Calculated properties

W₂P₄TeSe₃ (space group Pm, no. 6)
functional: r2SCAN+rVV10
B0: 39 GPa

Cr₂Rh₄Ga₇ (space group R-3m, no. 166)
functional: r²SCAN
atomic volume: 14.5 A^3/atom

Zr₂Ru₃Sb₂ (space group R3m, no. 160)
functional: r²SCAN
mass density: 9.42 g/cm^3
formation energy with respect to competing phases: -129 meV/atom
cohesive energy: 5.75 eV/atom

Tb₂MgNi₆Al₇Si₂ (space group Cmmm, no. 65)
functional: GGA-PBEsol
B0: 131 GPa

(SF₃)(BF₄) (space group P-4, no. 81), (201) slab
functional: r2SCAN+rVV10
surface formation energy: 0.08 J m⁻²

Li₂ZnCl₄ (space group Fd-3m, no. 227)
functional: r²SCAN
mass density: 2.67 g/cm^3
formation energy with respect to competing phases: -4 meV/atom
cohesive energy: 3.18 eV/atom

OsSe2 (space group Pa-3), temperature: 300
functional: Boltzmann equation in PET-MAD, on a structure that the potential relaxed and DFT didn't
relative coherence contribution to the lattice thermal conductivity at 300 K (BTE, machine-learned potential): 1.00 %
4-phonon scattering normalised by total scattering for heat-transporting modes at 300 K (phonon Boltzmann equation, MLFF): 2.0 %
mean free path above which phonons carry half of the heat at 300 K (Boltzmann transport, machine-learned potential): 79.7 nm
lattice thermal conductivity along the a axis at 300 K from the Boltzmann transport equation with a machine learning interatomic potential: 20.72 W/(m K)
κph,b (300 K, MLIP + BTE): 20.72 W/(m K)
lattice thermal conductivity along [001] at 300 K obtained by solving the BTE with MLIP force constants: 20.72 W/(m K)

PuWO6 (space group R-3)
functional: derived from Berry phases for the Born charges (r2SCAN+U)
largest principal value of Z*(W): 11.93 e

rutile HfO2 (space group P42/mnm)
functional: HSEsol
computed lowest direct bandgap: 5.61 eV
mass density: 9.44 g/cm^3
formation energy with respect to competing phases: 56 meV/atom
experiment: HfO2 (phase not stated): smallest direct gap 5.9 eV, density 10.2 g/cm³

Ba₂GdSbO₆ (space group Fm-3m, no. 225)
functional: r²SCAN
B0: 141 GPa

Zn₅Ga₁₂O₂N₁₄(011) surface (space group Pnnm, no. 58)
functional: r²SCAN
surface formation energy: 1.51 J m⁻²

Ga₂GeSe (space group I-42d, no. 122)
functional: r2SCAN+rVV10
net magnetization: 0.00 μB per atom